Simulation summary

Calculations on In3AsS2Se4 (Cm) (on the lattice of Sb3AsS2Se4) with rVV10 yield a wavenumber of the lowest-lying optical phonon at the Brillouin zone centre (negative if imaginary) of -89.85 cm-1.
With PET-OMat-S (machine-learned potential), we obtain for Zn2Cu (P4/nmm) (under biaxial strain of -2.4% in the (001) plane) a wavenumber of the lowest-lying optical phonon at the Brillouin zone centre (negative if imaginary) of 58.47 cm-1.
Calculations on InAu2Sb (R-3m) (+2.4% uniaxial strain along [1-100]) with r2SCAN yield a wavenumber of the lowest-lying optical phonon at the Brillouin zone centre (negative if imaginary) of 73.94 cm-1.
Calculations on ScHfAu4 (P4/mmm) with PET-MAD-S 1.6 (machine-learned potential) yield a wavenumber of the lowest-lying optical phonon at the Brillouin zone centre (negative if imaginary) of 54.96 cm-1.
Calculations on zincite (ZnO) (under biaxial strain of -2.4% in the (10-10) plane) with r2SCAN yield a wavenumber of the lowest-lying optical phonon at the Brillouin zone centre (negative if imaginary) of 87.98 cm-1.
Calculations on BaPbBO3Br (P3) (-2.4% biaxial strain in the (0001) plane) with PBEsol yield a wavenumber of the lowest-lying optical phonon at the Brillouin zone centre (negative if imaginary) of 26.93 cm-1, a mean electronic dielectric constant ε_∞ of 3.485, a long-wavelength index of refraction (isotropic average) of 1.867 and a Δn (n_e − n_o) of 0.002.
With PET-MAD-S 1.6 (machine-learned potential), we obtain for ZrTiMoPd (F-43m) a wavenumber of the lowest-lying optical phonon at the Brillouin zone centre (negative if imaginary) of 164.4 cm-1.
With PET-OMat-S (machine-learned potential), we obtain for Ga2Al2AsBi3 (P3m1) a wavenumber of the lowest-lying optical phonon at the Brillouin zone centre (negative if imaginary) of 27.46 cm-1.
Calculations on Mg2CdZnO4 (R3m) with PBEsol yield a wavenumber of the lowest-lying optical phonon at the Brillouin zone centre (negative if imaginary) of 95.78 cm-1, a mean electronic dielectric constant ε_∞ of 4.586, a long-wavelength index of refraction (isotropic average) of 2.141 and a Δn (n_e − n_o) of -0.017.
Calculations on SrCuSn2Si (I4mm) with PBEsol yield a wavenumber of the lowest-lying optical phonon at the Brillouin zone centre (negative if imaginary) of 86.09 cm-1.
Calculations on SrHfIr2Al (I-4m2) with PBEsol yield a wavenumber of the lowest-lying optical phonon at the Brillouin zone centre (negative if imaginary) of 104.2 cm-1, an ab-plane electron-phonon resistivity at 300 K of 23.90 uOhm cm, a phonon contribution to the c-axis resistivity at 300 K of 22.38 uOhm cm, an electron-phonon coupling constant λ of 0.279 and an electron MFP at 300 K of 8.436 nm.
Calculations on HgAl2Se4 (P-42m) with PBEsol yield a wavenumber of the lowest-lying optical phonon at the Brillouin zone centre (negative if imaginary) of 47.48 cm-1.
With PET-OMAD-S (machine-learned potential), we obtain for Mg2ZrO4 (Imma) a wavenumber of the lowest-lying optical phonon at the Brillouin zone centre (negative if imaginary) of 90.29 cm-1, a Tr(κ_L)/3 at 300 K of 13.15 W m-1 K-1 and a Tr(κ_L)/3 at 300 K with zero isotopic mass variance of 13.49 W m-1 K-1.
With PBEsol, we obtain for ScCoIr2B2 (Cccm) (+2% biaxial strain in the (010) plane, other dimensions held) a wavenumber of the lowest-lying optical phonon at the Brillouin zone centre (negative if imaginary) of -65.94 cm-1.
With r2SCAN, we obtain for Ga4Al2N3P3 (C222) a wavenumber of the lowest-lying optical phonon at the Brillouin zone centre (negative if imaginary) of 120.8 cm-1.
Calculations on monoclinic LiMnO2 (C2/m) with MACE-MPA-0 (machine-learned potential) (remark: not the ground state) yield a wavenumber of the lowest-lying optical phonon at the Brillouin zone centre (negative if imaginary) of 35.61 cm-1.